Calculated properties

Ag2HgSiSeTe3 (Cm, #8), (010) face, 4.4 Å thin film
functional: DFT-PBEsol
ionization energy: 5.1 eV

IrSbAs (P2_1/c, #14), (100) face, 11.6 Å thin film
functional: hybrid DFT (HSE06)
ionization energy: 5.0 eV

In2Al3P2As3 (C2, #5), (100) face, 18.2 Å thin film
functional: HISS
ionization energy: 5.2 eV

Sn2PtS6 (C2/m, #12), two-dimensional crystal, 1-layer
functional: HSE12
ionization energy: 7.2 eV